Calculated properties

When Pt_{Mo} in cubic AlMo3 in Pm-3n, no. 223 is calculated with r2SCAN (remark: not checked against measurements), the solution energy (against bulk Pt and bulk Mo) is 0.31 eV.

When Sr on Hf's site in HfZrO4 in P-1 (an ordered alloy) is calculated with HSE06 (remark: a further charge may be stable), the lowest stable charge is -2 e.

We ran r²SCAN+rVV10//rev-vdW-DF2 on HCOOH* → COOH* + H* on Mo(321) precovered with 2.7 CH2CHCH2/nm² (1.11 nm² surface supercell) (remark: the same calculation in rev-vdW-DF2 missed its lab check on clean surfaces' barriers; the barrier may be too high, as the path starts above the reactants' lowest state; any barrier to entering the layer is left out) and found that its energy of the transition state relative to the gas-phase reactant is -1.24 eV.

When Au_{Si} in 3C-CSi in F-43m, no. 216 (3C polytype, charge -2, spin 1/2, about Cs symmetry, nucleus: Si with 4 C at 1.81 to 1.90 Å, 4.99 Å from the atom with the most spin) is calculated with DD-PBE0 on HSE06 geometries, the net spin on the atom (in its Voronoi cell) is 0.009 electrons.

We ran HSE06 on Ge_{i} in rhombohedral AlLaO3 (in the most stable geometry along its diffusion pathway) (remark: rough, as the host's stress is far from linear; a rival form or path lies close; not checked against measurements) and found that its lowest principal value of the elastic dipole (positive if it expands the crystal) (charge +4, Fermi level at the valence band top) is 18.2 eV, its middle principal value of the elastic dipole (positive if it expands the crystal) (charge +4, Fermi level at the valence band top) is 21.0 eV and its highest principal value of the elastic dipole (positive if it expands the crystal) (charge +4, Fermi level at the valence band top) is 43.1 eV.

When silicon diffusing by the vacancy mechanism in tetragonal Al3Ru2 in I4/mmm, no. 139 (starting from Si_Ru + V_Ru, lowest-energy pair with Si moved to the Al site) is calculated with optB86b-vdW on r²SCAN geometries (remark: not checked against measurements; may not be converged with the cell's size; the host rearranges differently round the pair and the lone vacancy), the solute-vacancy binding energy (positive if they attract) is 1.11 eV.

When Fe on Mo's site beside a vacancy of Se in free-standing monolayer 2H-MoSe2 is calculated with r²SCAN+rVV10 (remark: such values missed their lab check), the transition level above valence band (+1/0) is 0.19 eV, the transition level below conduction band (+1/0) is 1.38 eV, the transition level relative to the vacuum level (+1/0) is -5.39 eV, the transition level above valence band (0/-1) is 1.13 eV, the transition level below conduction band (0/-1) is 0.44 eV and the transition level relative to the vacuum level (0/-1) is -4.45 eV.

When a Mg atom (bonded to 3 C, and to 3 O of the surface) of intact adsorbed MgCp2 on clean monoclinic HfO2(-111) surface (adsorbate coverage of 0.76 per nm²) is calculated with r²SCAN ΔSCF on r²SCAN+rVV10 geometries (remark: its lab check passed, but had no case like this; partly dissociated, with a bond stretched by over 18%; its calibration, in a metal, may not carry over), the core-level Mg 2p3/2 binding energy (from the vacuum level of the adsorbate-free surface, calibrated to one measured line) is 55.43 eV.

When the gas-phase abstraction WH2Cp2 + O → WHCp2 + OH is calculated with r²SCAN-D4//ωB97X-D3(BJ) (remark: the same calculation in ωB97M-V missed its lab check on activation energies; the saddle lies below the separated products; strong spin-orbit coupling is left out), the activation enthalpy at 298 K (from separated reactants, triplet path) is -210.6 kJ/mol.

When gaseous SiS2 (name: silicon disulfide) is calculated with binary-encounter-Bethe (BEB) theory on G0W0 levels//ωB97X-D3(BJ) (remark: not checked against measurements), the electron-impact ionization rate coefficient (Maxwellian electrons, kT = 2 eV) is 3.6e-16 m³/s, the electron-impact ionization rate coefficient (Maxwellian electrons, kT = 3 eV) is 3e-15 m³/s, the electron-impact ionization rate coefficient (Maxwellian electrons, kT = 5 eV) is 1.9e-14 m³/s and the electron-impact ionization rate coefficient (Maxwellian electrons, kT = 10 eV) is 8.9e-14 m³/s.

When a Zn atom (bonded to 4 O; 3.52 Å from the defect) at an O vacancy (charge +2; the missing O was bonded to 2 Ga and 1 Zn; nearest metals Zn at 2.2 Å, Ga at 2.7 Å, Ga at 3.3 Å, Ga at 3.5 Å and Zn at 3.5 Å) in a-GaZnO (Ga:Zn = 2:1) is calculated with LAK on r²SCAN geometries (remark: such values missed their lab check; a learned potential made the glass), the quadrupole coupling C_Q of ⁶⁷Zn is -10.7 MHz.

We ran PBEsol ΔSCF on r²SCAN+rVV10 geometries on a surface N atom (bonded to 3 H and Si; donating an H bond to N, donating 2 H bonds to O; level with the adsorbate-free surface's top heavy atom) beside reacted trifluoroacetylacetone (enol) (split into C5H4F3O2 (with no bond to the surface) and H (on N)) on β-Si3N4 (0001) facet functionalized with NH2 at 6.0/nm² and NH at 6.0/nm² (adsorbate coverage of 0.67 per nm²) (remark: its lab check passed, but had no case like this; other products may be lower) and found that its core-level N 1s binding energy (from the vacuum level of the adsorbate-free surface, calibrated to one measured line) is 403.89 eV and its core-level N 1s binding-energy shift (relative to the substrate's own line) is 3.34 eV.

We ran r2SCAN on N on S's site in 2H-MoS2 in P63/mmc (2H polytype, at the measured lattice, charge -1, C3v symmetry, atom: the defect's N, with 3 Mo as neighbours) and found that its on-site force constant (stiffest axis, with all other atoms held) is 15.9 eV/Å², its on-site force constant (middle axis, with all other atoms held) is 14.8 eV/Å² and its on-site force constant (softest axis, with all other atoms held) is 14.6 eV/Å².

We ran TASK on vacant Ga site near the interface of pseudomorphic Al0.5Ga0.5N on GaN(0001) (4.2 Å inside GaN from its N-polar (000-1) interface with Al0.5Ga0.5N (interface 2), bonded to 4 N) (remark: one site in one model; the defect moves or rebonds away from this site; the same calculation in HSE06 missed its lab check) and found that its effective correlation energy U (charge +3) is 0.86 eV.

We ran r²SCAN+rVV10 on rev-vdW-DF2 geometries on an ordered monolayer of the carboxylic acid C11H5F17O2 (R-COOH → RCOO* + ½ H2, R = 1H,1H,2H,2H-perfluorodecyl) on pristine (111) facet of Rh (molecules packed at 2.3 per nm², 1 to a cell) (remark: this kind of calculation missed its lab check; such changes were mostly too negative) and found that its change in work function on coating is -0.60 eV.

We ran r²SCAN+rVV10//rev-vdW-DF2 on CH3CH(CH3)OH* on Ir(111) at an acac precoverage of 3.1 nm⁻² (1.61 nm² cell, acac: acetylacetonate) (remark: the same calculation in rev-vdW-DF2 missed its lab check on clean surfaces; the layer has a lower arrangement that the search missed; the search may have missed a lower arrangement of the layer; the clean surface's cell may differ in width; it binds differently on the clean surface) and found that its change in adsorption energy from the clean surface (positive if weaker) is 0.29 eV.